DFT results

According to HSE06, the TiTaCN(11-20) surface [R3m, No. 160] (slab thickness = 6.1 Å) has an electronic DOS in a window of about ±0.2 eV centered on the Fermi energy of 0.263 states/eV per atom. At the HSEsol level, the Pd5S2(001) surface [C2/c, No. 15] (slab thickness = 10.7 Å) shows an electronic DOS in a window of about ±0.2 eV centered on the Fermi energy of 0.259 states/eV per atom. At the vdW-DF level, the MoIr4Cu3Al4(100) surface [C2, No. 5] (slab thickness = 12.2 Å) shows an electronic DOS in a window of about ±0.2 eV centered on the Fermi energy of 0.555 states/eV per atom. According to r²SCAN+SOC, the (110) surface of Sc5Sb4S [I4/mmm] (11.4 Å film) has an electronic DOS in a window of about ±0.2 eV centered on the Fermi energy of 0.259 states/eV per atom. According to r2SCAN, the Bi2Pd(110) surface [Fm-3m, No. 225] (slab thickness = 11.9 Å) has an electronic DOS in a window of about ±0.2 eV centered on the Fermi energy of 0.370 states/eV per atom. At the r²SCAN+SOC level, U2PtC2 [I4/mmm, No. 139] shows an electronic DOS in a window of about ±0.2 eV centered on the Fermi energy of 1.005 states/eV per atom, a maximum local spin moment of 1.391 Bohr magnetons and a highest atom-resolved orbital moment mL in absolute value of 0.823 Bohr magnetons. According to r2SCAN, the (100) surface of Au3Ag2In [Pmmn] (4.8 Å film) (remark: doubtful) has an electronic DOS in a window of about ±0.2 eV centered on the Fermi energy of 0.410 states/eV per atom. According to r²SCAN+rVV10, BaCuAlSi2 [I-4m2, No. 119] has an electronic DOS in a window of about ±0.2 eV centered on the Fermi energy of 0.210 states/eV per atom. At the optPBE-vdW level, TaNb2W2Mo [Cmmm, No. 65] shows an electronic DOS in a window of about ±0.2 eV centered on the Fermi energy of 0.688 states/eV per atom. At the PBEsol level, the (101) surface of PtIn4 [P4/nbm] (4.3 Å film) (remark: doubtful) shows an electronic DOS in a window of about ±0.2 eV centered on the Fermi energy of 0.485 states/eV per atom. At the PBEsol level, the RuIr5(100) surface [Cmmm, No. 65] (slab thickness = 5.7 Å) shows an electronic DOS in a window of about ±0.2 eV centered on the Fermi energy of 1.163 states/eV per atom. At the PBEsol level, the RhPdZnGa(110) surface [F-43m, No. 216] (slab thickness = 4.2 Å) shows an electronic DOS in a window of about ±0.2 eV centered on the Fermi energy of 0.420 states/eV per atom. At the LDA level, the Y2ZrZn3(10-10) surface [P-3m1, No. 164] (slab thickness = 16.8 Å) shows an electronic DOS in a window of about ±0.2 eV centered on the Fermi energy of 1.077 states/eV per atom. According to r²SCAN+rVV10, the (100) surface of LaPt2Ge [Cmcm] (10.2 Å film) has an electronic DOS in a window of about ±0.2 eV centered on the Fermi energy of 0.522 states/eV per atom. At the mBEEF level, the SrMgPd2Ga(100) surface [I-4m2, No. 119] (slab thickness = 8.4 Å) (remark: doubtful) shows an electronic DOS in a window of about ±0.2 eV centered on the Fermi energy of 0.508 states/eV per atom. According to HSE06, the (11-20) surface of Ru5Rh [P-6m2] (6.7 Å film) has an electronic DOS in a window of about ±0.2 eV centered on the Fermi energy of 0.873 states/eV per atom. According to r2SCAN, In2Sn5 [Immm, No. 71] has an electronic DOS in a window of about ±0.2 eV centered on the Fermi energy of 0.451 states/eV per atom. According to optB88-vdW, the (110) surface of Ir4Rh [I4/m] (4.3 Å film) has an electronic DOS in a window of about ±0.2 eV centered on the Fermi energy of 1.845 states/eV per atom. At the r²SCAN+rVV10 level, CaBSi [P-6m2] shows an electronic DOS in a window of about ±0.2 eV centered on the Fermi energy of 0.309 states/eV per atom and an average vF of 6.353 10⁵ m/s. At the LDA level, the (110) surface of VCo2Ga [Fm-3m] (6.0 Å film) shows an electronic DOS in a window of about ±0.2 eV centered on the Fermi energy of 1.010 states/eV per atom. At the HSE06 level, the AuAl(110) surface [I4/mcm, No. 140] (slab thickness = 12.3 Å) (remark: doubtful) shows an electronic DOS in a window of about ±0.2 eV centered on the Fermi energy of 0.273 states/eV per atom. According to PBEsol, the ZrCuGa(11-20) surface [P-6m2, No. 187] (slab thickness = 6.2 Å) has an electronic DOS in a window of about ±0.2 eV centered on the Fermi energy of 0.823 states/eV per atom. At the LDA level, the Ni8Al(001) surface [I4/mmm, No. 139] (slab thickness = 5.2 Å) shows an electronic DOS in a window of about ±0.2 eV centered on the Fermi energy of 1.763 states/eV per atom, a spin polarization P close to the Fermi level of -60.55 % and a maximum local spin moment of 0.522 Bohr magnetons. At the HSEsol level, GdGa2 [P6/mmm, No. 191] shows an electronic DOS in a window of about ±0.2 eV centered on the Fermi energy of 0.326 states/eV per atom, a spin polarization P close to the Fermi level of -7.67 % and a maximum local spin moment of 7.181 Bohr magnetons. According to LDA, the Y2ScIn2(100) surface [P4/mbm, No. 127] (slab thickness = 15.6 Å) has an electronic DOS in a window of about ±0.2 eV centered on the Fermi energy of 1.225 states/eV per atom. According to PBEsol, the CoNi4Cu5(100) surface [C2/m, No. 12] (slab thickness = 6.2 Å) has an electronic DOS in a window of about ±0.2 eV centered on the Fermi energy of 1.102 states/eV per atom, a spin polarization P close to the Fermi level of -63.57 % and a maximum local spin moment of 1.766 Bohr magnetons. At the mBEEF level, the (100) surface of NbWMo4 [Cmm2] (4.7 Å film) shows an electronic DOS in a window of about ±0.2 eV centered on the Fermi energy of 1.032 states/eV per atom. At the r2SCAN level, the Ca2Pd4InSn(10-10) surface [P-3m1, No. 164] (slab thickness = 11.8 Å) shows an electronic DOS in a window of about ±0.2 eV centered on the Fermi energy of 0.496 states/eV per atom. At the r²SCAN+rVV10 level, the Mg3Zr4(0001) surface [P6_3/m, No. 176] (slab thickness = 5.0 Å) shows an electronic DOS in a window of about ±0.2 eV centered on the Fermi energy of 1.127 states/eV per atom. At the r2SCAN level, the Nb6Cu7(10-11) surface [R-3m, No. 166] (slab thickness = 8.4 Å) shows an electronic DOS in a window of about ±0.2 eV centered on the Fermi energy of 0.836 states/eV per atom. At the r2SCAN level, the (100) surface of Ag2Zn3Ga2 [C2/m] (4.3 Å film) (remark: doubtful) shows an electronic DOS in a window of about ±0.2 eV centered on the Fermi energy of 0.411 states/eV per atom. At the PBEsol level, the AgCu5Zn4(101) surface [P4/mmm, No. 123] (slab thickness = 8.6 Å) (remark: doubtful: the k-mesh, or the interpolation on it, may be too coarse) shows an electronic DOS in a window of about ±0.2 eV centered on the Fermi energy of 0.321 states/eV per atom.